DFT results

formula; space group; case; method; calculated band gap [eV]
hexagonal Zr2AlC; P63/mmc, #194; lattice fixed to that of Ta2AlC; hybrid DFT (HSE06); 0.00